Simulation summary

G0W0@r²SCAN (with r²SCAN's spin-orbit coupling added) run on wurtzite ZnS [P63mc] finished: calculated direct QP gap minus fundamental QP gap (G_0W_0, SOC included) = 0.00 eV